formula; space group; method; density [g/cm³]; cohesive energy [eV/atom]; measured
Sr₃Ga₂N₄; #58; r2SCAN meta-GGA; 5.27; 4.10; Sr3Ga2N4 (orthorhombic, Pnna): density = 5.204 g/cm³ (X-ray density)